Computed values

[ωB97X-D3(BJ)] formation of SiH2ClSiClF2 from SiH2Cl2 and SiF2 via gas-phase insertion: Hirshfeld charge on the less positive Si at the reaction site in the product = 0.27 e, Hirshfeld charge on the more positive Si at the reaction site in the product = 0.41 e
[ωB97X-D3(BJ)] the gas-phase reaction Si(CH3)3(N(CH3)2) + cyclo[OSiH2OSiH2OSiH2] → Si(CH3)3(OSiH2OSiH2OSiH2N(CH3)2), second reactant: a molecular model of a siloxane ring of three Si; surface modeled: silica: Hirshfeld charge on the less positive Si at the reaction site in the product = 0.43 e, Hirshfeld charge on the more positive Si at the reaction site in the product = 0.45 e